First-principles data

Compound, Symmetry, Case, Method, Remark, Result
HfSn2Te6, "C2/m, No. 12", uniaxial strain ∥ [001]: -0.5%, HSE06+D3(BJ), doubtful, density of states within about 0.2 eV of the Fermi level 0.286 states/eV per atom
BaSr2Hg4, "Immm, No. 71", "(001) biaxial strain, ε = -1.5%", MS-B86bl, -, density of states within about 0.2 eV of the Fermi level 0.763 states/eV per atom
LaAuCuGa2, "P4/nmm, No. 129", "(001) biaxial strain, ε = +1%", OFR2, -, density of states within about 0.2 eV of the Fermi level 0.572 states/eV per atom
YScSb, "P4/nmm, No. 129", -, PBEsol, -, density of states within about 0.2 eV of the Fermi level 0.867 states/eV per atom; shear modulus (Hill average) 44.68 GPa; Young's modulus (Hill average) 112.1 GPa; elastic constant C11 118.4 GPa; elastic constant C12 61.11 GPa; elastic constant C13 42.34 GPa